Calculated properties

hybrid DFT (HSE06) gives Pt on Ga's site in InGaZnO4 [P2/m] (Ga and Zn ordered in rows, charge 0, spin 1/2, about Cs symmetry) a net spin on all the Ga atoms of 0.00 electrons, a net spin on all the In atoms of 0.00 electrons, a net spin on all the O atoms of 0.36 electrons, a net spin on all the Pt atoms of 0.61 electrons and a net spin on all the Zn atoms of 0.03 electrons.
hybrid DFT (HSE06) predicts that a N atom occupying an O lattice site complexed with an O vacancy defect in β-Ga2O3 (charge state 0, total spin 1/2, on two O sites coordinated by 3 and 4 Ga atoms at average distances of 1.91 and 2.01 Å respectively, approximate point group Cs) (remark: this charge is never the stable one) has a net spin on all the Ga atoms of 0.65 electrons, a net spin on all the N atoms of 0.03 electrons and a net spin on all the O atoms of 0.33 electrons.
r²SCAN on HSE06 geometries predicts that antisite N on the Ga sublattice in gallium nitride GaN (charge state +3, total spin 1/2, point group approx. Cs) has a net spin on all the Ga atoms of -0.01 electrons and a net spin on all the N atoms of 1.01 electrons.